Simulation summary

[ωB97M-V/C-PCM//B3LYP-D4] aqueous Zr(OH)3-OZr(OH)3 + OH⁻ reaction (Zr–O cleavage, ZrO2 cluster model), hydrolysis in 1 M etchant with 6 extra explicit solvent waters (remark: this method missed its lab check; includes the metal's uptake of water; the metal may hold too few waters; forms with a further bridge, which can be much lower, were left out): Gibbs energy of the reactant complex relative to the separated reactants (25 °C) = -186.8 kJ/mol, Gibbs energy of the transition state relative to the separated reactants (Zr-O breaks, 25 °C) = -134.2 kJ/mol, Gibbs energy of the product complex relative to the separated reactants (25 °C) = -163.0 kJ/mol
[DLPNO-CCSD(T)/CBS//B3LYP-D4 plus ωB97M-V/SMD solvation] the aqueous cleavage of the Ge-O bond of Ge(OH)3-OH by OH⁻, 3 further explicit waters, etchant at 1 mol/L, associative path (remark: this method missed its lab check): Gibbs energy of the reactant complex relative to the separated reactants (25 °C) = -7.2 kJ/mol, Gibbs energy of the first transition state relative to the separated reactants (Ge-O forms and H transfer, 25 °C) = 34.8 kJ/mol, Gibbs energy of the intermediate relative to the separated reactants (adduct, 25 °C) = -4.4 kJ/mol, Gibbs energy of the second transition state relative to the separated reactants (Ge-O breaks and 2 H transfers, 25 °C) = 35.1 kJ/mol, Gibbs energy of the product complex relative to the separated reactants (25 °C) = -6.9 kJ/mol
[PBE0-D3(BJ)/SMD//B3LYP-D4] hydrolysis of the Si–O bond of SiH3-OH in aqueous solution, neat H₂O, associative path, 3 added explicit H₂O (remark: this method missed its lab check): Gibbs energy of the reactant complex relative to the separated reactants (25 °C) = 7.2 kJ/mol, Gibbs energy of the intermediate relative to the separated reactants (adduct, 25 °C) = 85.6 kJ/mol, Gibbs energy of the product complex relative to the separated reactants (25 °C) = 7.1 kJ/mol
[LC-ωPBE-D3(BJ)/SMD//B3LYP-D4] aqueous cleavage of the Si-C bond of SiF3-CH2OH (a cluster model of a low-k film, as made or after a plasma) by HF2⁻, 3 additional explicit H₂O, etchant at 1 mol L⁻¹, associative reaction path (remark: this method missed its lab check): Gibbs energy of the reactant complex relative to the separated reactants (25 °C) = 29.5 kJ/mol, Gibbs energy of the first intermediate relative to the separated reactants (adduct, 25 °C) = -15.3 kJ/mol, Gibbs energy of the second transition state relative to the separated reactants (Si-F forms and H transfer, 25 °C) = 10.2 kJ/mol, Gibbs energy of the second intermediate relative to the separated reactants (adduct, 25 °C) = -0.3 kJ/mol, Gibbs energy of the third transition state relative to the separated reactants (Si-C breaks and H transfer, 25 °C) = 96.2 kJ/mol, Gibbs energy of the product complex relative to the separated reactants (25 °C) = -118.2 kJ/mol